DFT results

Calculations on YTeBr (Pmmn) (+2% biaxial strain parallel to (001), zero out-of-plane strain) with DFT (LDA) yield a strain energy per atom of 7.884 meV/atom and an average of the two in-plane principal stresses (tension taken as positive) of 1.857 GPa.
Calculations on Al5BN6 (P31m) (+3% axial strain in the [0001] direction) with DFT-PBEsol yield a strain energy per atom of 9.395 meV/atom and a σ_uniaxial (tensile > 0) of 10.75 GPa.
Calculations on beta-strontium carbodiimide (sheared by +5.4% between the [11-20] and [0001] axes) with AM05 yield a strain energy per atom of 0.769 meV/atom and a τ of 0.299 GPa.
Calculations on Y6MoO12 (R-3) (-1.5% axial strain in the [11-20] direction) with DFT-PBEsol yield a strain energy per atom of 1.596 meV/atom and a σ_uniaxial (tensile > 0) of -2.597 GPa.